When Sr2OTe (P4/nmm, tetragonal) (4 GPa) is calculated with r²SCAN, the hole effective mass (harmonic mean over directions) is 0.664 mₑ and the median optical excitation energy is 6.194 eV.

When SnGe4Te5 (Cm, monoclinic) (+2% axial strain in the [100] direction) is calculated with LDA, the hole effective mass (harmonic mean over directions) is 0.086 mₑ.

We ran LDA on tetragonal SiS2 (I-42d) and found that its hole effective mass (harmonic mean over directions) is 1.121 mₑ.

When orthorhombic potassium metaniobate (5 GPa) is calculated with vdW-DF2 (remark: doubtful), the hole effective mass (harmonic mean over directions) is 1.691 mₑ.

We ran LDA on KBa2BiO5 (Immm, orthorhombic) ((010) biaxial strain, ε = -1%) (remark: doubtful) and found that its hole effective mass (harmonic mean over directions) is 1.716 mₑ.

When Al2BNP2 (Cm, monoclinic) is calculated with r²SCAN, the hole effective mass (harmonic mean over directions) is 0.393 mₑ.

When C3H7PO2 (P-1, triclinic) (2 GPa) is calculated with LDA, the hole effective mass (harmonic mean over directions) is 1.855 mₑ.

We ran mTASK on C22H12S2 (P1, triclinic) and found that its hole effective mass (harmonic mean over directions) is 2.352 mₑ.

We ran GLLB-SC on Na2SrSe2 (P-3m1, trigonal) ((11-20) biaxial strain, ε = +1%) (remark: doubtful) and found that its hole effective mass (harmonic mean over directions) is 0.917 mₑ.

When MgCdHg2S4 (R3m, rhombohedral) is calculated with mBJ, the hole effective mass (harmonic mean over directions) is 0.462 mₑ.

When In4GaAs5 (I-4, tetragonal) is calculated with MGGAC, the hole effective mass (harmonic mean over directions) is 0.161 mₑ.

We ran GGA-PBEsol on Ca2SbH (P4/nmm, tetragonal) and found that its hole effective mass (harmonic mean over directions) is 0.408 mₑ, its arithmetic mean of the Voigt and Reuss shear moduli is 33.36 GPa, its VRH Young's modulus is 80.32 GPa, its elastic stiffness c11 is 84.84 GPa and its elastic stiffness c12 is 27.20 GPa.